Simulation summary

- monoclinic InBi₃Te₆ (Cm, monoclinic), Sb on the Bi site (SbBi) (site 3 of 3), on 1 of 9 sublattice sites: rVV10 lattice constant a 7.697 angstrom, cell parameter along the b axis 4.477 angstrom, cell parameter along the c axis 20.53 angstrom, average distance from the dopant site to its 6 nearest neighbors 3.171 angstrom, change in average atomic volume -0.564 %